{"compound": "matlockite-type calcium fluorobromide", "method": "r2SCAN+rVV10", "average Ca Bader charge [e]": 1.64, "average Br Bader charge [e]": -0.79, "average F Bader charge [e]": -0.85}
{"compound": "Ni5Pt2Cu", "space_group": "I4/mmm", "method": "r²SCAN", "average Ni Bader charge [e]": 0.15, "average Pt Bader charge [e]": -0.40, "average Cu Bader charge [e]": 0.03}
{"compound": "Ca3Rh2Bi3", "space_group": "Cmcm", "method": "r2SCAN+rVV10", "average Ca Bader charge [e]": 1.38, "average Rh Bader charge [e]": -1.07, "average Bi Bader charge [e]": -0.66}
{"compound": "Rh2Ir3Cu", "space_group": "C2/c", "method": "r²SCAN", "average Rh Bader charge [e]": 0.03, "average Ir Bader charge [e]": -0.12, "average Cu Bader charge [e]": 0.30}